Within PET-OMat-S (machine-learned potential), PtAg3 (Pm-3m, #221) is found to have an energy of formation of -0.01 eV per atom.
Within PBEsol, an isolated sheet of PbBr2 is found to have a mean in-plane Young's modulus of the sheet of 14.13 N/m.